Computed values

SiO2/Si0.75Ge0.25(001) strained to Si, Si dangling bond (backed by two Si and one Ge, a model of the Pb1 centre) with added NH2 near the interface, depth in Si0.75Ge0.25 = 1.0 Å, relative to interface 1 by r2SCAN (remark: one site in one model; shallow levels aren't counted; a lower structure may be missing; the passivant also bonds to other atoms; its depth differs with its charge) => stable charge across the gap of Si0.75Ge0.25 0.00 e